Simulation summary

Crystal & Space group & System & Theory & Remark & Total magnetization of the cell [μB] & Maximum spin magnetic moment on a single atom [μB] \\
\hline
W2S3Se & P-6m2 & Sb substituting for S (site 3 of 3), 1 in 18 & DFT-PBE & doubtful: the moment doesn't fit the electron count, so bands are partly filled on this k-mesh & 0.583 & 0.171 \\